DFT results

| Compound | Space group | Theory | Enthalpy of formation [eV/atom] |
|---|---|---|---|
| orthorhombic Rh | Amm2 | PBEsol | 0.08 |
| Ba2MnPd2 | P-3m1 | r2SCAN | -0.45 |